DFT results

[HSE06] Ga2Al2AsSb3 in Pmm2: calculated maximum bandgap in the neighbourhood of the Fermi energy = 0.848 eV, calculated energy of the lowest unoccupied state relative to the highest occupied state = 0.848 eV
[HSE06] monoclinic HfTe4 in #15, I(Te) center, 1/24 substitution: density of states within about 0.4 eV of the Fermi energy = 0.179 states/eV per atom
[LDA] orthorhombic CuHgSI in #33, (010) surface, film thickness 8.3 Å: calculated bandgap energy = 1.03 eV
[PET-OMat-S (machine-learned potential)] RuSe2 in Pa-3, neutral Ru vacancy, 24-atom cell, Se-rich: energy of formation = 0.46 eV
[HSE06] In2Ga6P7As in Cm, neutral Ga-on-P antisite (site 2 of 5), 32-atom cell, from the pure elements (remark: doubtful: it includes the strain energy of another functional's geometry): energy of formation = 2.56 eV
[HSE06] cubic YScIr6B in #216: density of states within about 0.4 eV of the Fermi energy = 0.338 states/eV per atom, shear modulus (VRH average) = 146.9 GPa, Young's modulus (Voigt–Reuss–Hill average) = 371.4 GPa, highest zone-center phonon frequency of the computed cell = 651.7 cm-1, energy relative to the composition-weighted average of Sc2Ir6B and Y2Ir6B in their Fm-3m forms = 11.50 meV/atom, isotropic Poisson ratio (VRH) = 0.264
[PBEsol] Zr6AlAs2, (10-10)-cut slab, thickness ≈ 13 Å, indices referred to the ordered cell: work function φ = 3.56 eV
[r2SCAN] CrCo4 in I4/m, (110) surface, 11.6 Å film (remark: doubtful): net magnetic moment μ = 1.58 Bohr magnetons per atom